Computed values

Crystal	Case	Functional	Density of states within about 0.2 eV of the Fermi energy [states/eV per atom]
Zr<sub>6</sub>CO<sub>2</sub>	film with its surfaces parallel to the (10-10) planes, thickness ≈ 15 Å, indices referred to the ordered cell, N substituted for the outermost O	r2SCAN	0.731